DFT results

monoclinic AgUVO6 in P2_1/c, #14 by r2SCAN+SOC => hole-band spin splitting 0.00 meV, spin-splitting coefficient αVB 0.00 eV Å, conduction band spin-splitting energy 0.00 meV, k-linear conduction-band spin-splitting coefficient 0.00 eV Å
orthorhombic HfVB2 in Amm2, #38 by r²SCAN => net spin moment 0.00 μ_B/atom
orthorhombic InGa6Sn in Amm2, #38 by r²SCAN => atomic volume 20.6 A^3/atom
C6H6CrN4S2 in P212121 by r2SCAN+rVV10 => C–H nearest-neighbor distance 1.09 Å, C–N nearest-neighbor distance 1.15 Å, C–S nearest-neighbor distance 1.62 Å, Cr–N nearest-neighbor distance 1.98 Å
Zr4RuRh3 in I4/mmm by r²SCAN => real part of the dielectric function at 633 nm -1.3, imaginary permittivity ε″ at 633 nm 15
orthorhombic ZrV3B4 in Pmm2, #25 by r²SCAN => formation energy per atom -0.79 eV/atom
face-centered cubic rhodium by r²SCAN => bulk modulus K 284 GPa; vs expt.: bulk modulus = 270.4 GPa (300 K)
orthorhombic CrPd4Ag in Pmmm, #47 by r²SCAN => bulk modulus K 155 GPa
rhombohedral BaCaSbI in R-3m, #166 by r2SCAN+rVV10 => splitting of the top two valence bands 0.00 eV
monoclinic Tl3Pu2TiS6 in C2/m, #12 by r2SCAN shifted to the HSE06 gap => refractive index approximately perpendicular to (001) at a wavelength of 589 nm 2.86, b-axis refractive index at 589 nm 3.58, n(589 nm) at 9° from the a axis 3.52
LaZr2Ag in P4mm by r²SCAN => G 31.7 GPa, modulus of elasticity in tension 82.6 GPa, Poisson coefficient 0.30, ρ_calc 7.13 g/cm3, bulk modulus B 69.5 GPa, universal anisotropy index A^U 0.79
Sn3MoF9 in Cc by r2SCAN+U => G 8.7 GPa, modulus of elasticity in tension 21.7 GPa, Poisson coefficient 0.25, ρ_calc 4.00 g/cm3, bulk modulus B 13.0 GPa, universal anisotropy index A^U 2.5